First-principles data

With optB88-vdW//rev-vdW-DF2, we obtain for adsorbed CH2 on Ru(0001) with preadsorbed CO at 9.8 per nm² (1.02 nm² cell) (remark: the same calculation in rev-vdW-DF2 missed its lab check on clean surfaces) a formation energy (against CH4(g) and H2(g)) of 0.67 eV and a change in adsorption energy from the clean surface (positive if weaker) of 0.17 eV.
Calculations on CH2C adsorbed on the Ir(111) surface precovered with 3.9 × 10^14 N atoms/cm² (1.03 nm² cell) with RPBE//rev-vdW-DF2 (remark: the same calculation in rev-vdW-DF2 missed its lab check on clean surfaces) yield a formation energy (against CH4(g) and H2(g)) of 2.52 eV and a change in adsorption energy from the clean surface (positive if weaker) of 0.43 eV.
With RPBE//rev-vdW-DF2, we obtain for CCF2_ads on rhodium (100) (remark: the same calculation in rev-vdW-DF2 missed its lab check) a formation energy (against CH4(g), HF(g) and H2(g)) of 3.92 eV.